Crystal  Space group  System  Theory  Electron affinity [eV]
triclinic barium tetraphosphate  P-1, triclinic  (010) facet, terminated by half a layer of Ba over O, from the bulk band edges  r2SCAN meta-GGA  -0.2
tetragonal O12 Sr4 Ti3 Zr1  P4/mmm, tetragonal  (001) facet, terminated by ZrO2 over SrO, from the bulk band edges  HSE06 hybrid DFT  2.3
triclinic Al2 Fe3 Si3  P-1, triclinic  (010) facet, terminated by Si over Al, from the bulk band edges  HSE06 hybrid DFT  3.6
tetragonal Ca1 Co1 N1  P42/mmc, tetragonal  (100) facet, terminated by Co2N over Ca2N, from the bulk band edges  r2SCAN meta-GGA  4.3